## HfMnGe [P-62m, No. 189]
DFT (r2SCAN) results
smallest cell that fits Si(001) within 2%: 178 Å²
strain at the best simple match to Si(001): 2.1 %

## LiSr2ReN4 [P2_1/m, No. 11]
r2SCAN+rVV10 results
smallest cell that fits Si(001) within 2%: 89 Å²
strain at the best simple match to Si(001): 5.0 %

## thortveitite-type In2Si2O7
DFT (r2SCAN) results
smallest cell that fits Si(001) within 2%: 148 Å²
strain at the best simple match to Si(001): 15.8 %